Computed values

With r2SCAN, we obtain for SnGePt2O8 (space group Immm) (remark: doubtful: the cell and its end members may not have kept one structure) a ΔE_mix vs. Cmmm SnPtO4 and Cmmm GePtO4 of 14.55 meV/atom.